| Compound | Symmetry | System | Method | Remark | Result |
|---|---|---|---|---|---|
| Nb5Pd4As4 | No. 87 | (110) surface plane, 22.2 Å thick layer | HSE06 hybrid DFT | - | work function 4.18 eV |
| Ta4SiSe8 | No. 216 | bismuth at the silicon position, 1 in every 4 substituted | r2SCAN+SOC | - | density of states within about 0.4 eV of the Fermi level 0.450 states/eV per atom |
| FeAl5 | No. 51 | (001) surface plane, 20.8 Å thick layer | OFR2 | - | density of states within about 0.2 eV of the Fermi level 0.407 states/eV per atom |
| RbLi2F3 | No. 71 | (100) surface plane, 9.6 Å thick layer | GGA-PBEsol | - | electron affinity 0.95 eV |
| Ta6PdPt | No. 200 | - | HSE06 hybrid DFT | - | volume 17.1 Å³/atom |
| Sr4Mg3Zn2 | - | thin (110)-oriented layer, ~8 Å thick, indexed on the ordered crystal's axes, outermost Zn replaced by Ga | GGA-PBEsol | - | work function 2.78 eV |
| YZr2Zn9 | No. 12 | hafnium at the zirconium position, 1 in every 6 substituted | HSE06 hybrid DFT | - | density of states within about 0.4 eV of the Fermi level 0.531 states/eV per atom |
| YMoN3 | No. 26 | (110) surface plane, 12.1 Å thick layer | r2SCAN meta-GGA | - | electron affinity 4.55 eV |
| rubidium silver bismuth chloride | No. 87 | (100) surface plane, 14.6 Å thick layer | r2SCAN+D3(BJ)-ATM | - | ionization energy 6.06 eV |
| PuTa2Rh9 | No. 164 | - | r2SCAN meta-GGA | doubtful: the cells may be in different spin or electronic states, so their differences needn't come from the stated change | energy of mixing from PuRh3 and TaRh3 in the Pm-3m structure -170.0 meV/atom |
| Ir3RhAl4 | I4/mmm | (100) surface, 10.6 Å film | HSE12 | doubtful: it includes the strain energy of another functional's geometry | surface energy 2.21 J/m2 |
| Fe6BGe2 | P-62m | Sb substituting for Ge, 1 in 6 | r2SCAN+rVV10 | - | density of states within about 0.4 eV of the Fermi level 0.463 states/eV per atom; spin polarisation near the Fermi level -59.39 %; net spin moment of the cell 40.82 μB; largest spin moment on one atom 2.567 μB |
| Rb2Na3Br5 | No. 12 | (010) surface plane, 6.7 Å thick layer | HSE06 hybrid DFT | - | surface energy 0.23 J/m2 |
| Ir3Se2Te4 | No. 12 | (110) surface plane, 11.6 Å thick layer | N12 | - | density of states within about 0.2 eV of the Fermi level 0.411 states/eV per atom |
| Zn3SSeTe | No. 44 | (100) surface plane, 8.1 Å thick layer | HSE06 hybrid DFT | - | mean distance to the nearest neighbour 2.398 Å; distance between the film's outermost nuclei 6.534 Å; shortest distance between two atoms 2.296 Å |
| Cs2NiCl5 | I4mm | (100) surface, 7.2 Å film | GGA-PBEsol | - | electron affinity 5.36 eV |